Calculated properties

Crystal; Space group; System; Method; Remark; Result
Ga3Al2P5; Cm; -2% uniaxial strain along [100]; SevenNet-0 (machine-learned potential); -; mean atomic volume 20.7 Å³ per atom
Al3Co; P-6m2; -; MEAM (force field); without LO-TO splitting; ω_max(Γ) 313 cm⁻¹
BiPtSb; R3; -1.5% equibiaxial strain in (0001), other strain components zero; PBE; -; "density of states N(E) averaged over approximately E_F ± 0.4 eV 0.301 states/eV per atom; energy relative to the unstrained structure 7.044 meV/atom; mean in-plane normal stress in the tension-positive convention -3.274 GPa"
Li3AgH4; R-3m; -; PBEsol; -; "density ρ 3.206 g/cm^3; nearest-neighbor distance averaged over all atoms 2.038 angstrom; cell length a 2.901 angstrom; cell length c 28.31 angstrom; average H-site bond length (first coordination sphere) 2.028 angstrom"
SnSi3Se8; P-4; -; PET-MAD-S 1.6 (machine-learned potential); -; lowest optical phonon frequency at Γ (imaginary shown as negative) 47.21 cm⁻¹
cubic AlLaO3; -; -; SevenNet-l3i5 (machine-learned potential); without LO-TO splitting; ω_max(Γ) 630 cm⁻¹
CoFe7; Cmmm; +2.4% [010]/[001] shear strain; PET-OMat-S (machine-learned potential); -; "energy relative to the unstrained structure 1.154 meV/atom; shear component of the stress tensor 1.362 GPa"
Al2SeS; -; 2D form; HSE06@PBE; -; calculated band gap E_g 2.83 eV
In2SeS; R3m; -; PBE+D3; without LO-TO splitting; ω_max(Γ) 261 cm⁻¹
GeSi2C3; P3m1; -; PET-OMAD-S (machine-learned potential); doubtful: it includes the strain energy of another functional's geometry; enthalpy of formation 0.52 eV per atom
Pd2Rh; C2/m; -0.75% axial strain in the [100] direction; PET-MAD-S 1.6 (machine-learned potential); -; "energy relative to the unstrained structure 0.527 meV/atom; uniaxial stress σ (positive in tension) -1.552 GPa"
Al2InP3; P3m1; +2.4% [0001]/[1-100] shear strain; PBE; -; CBM effective mass 0.37 m_e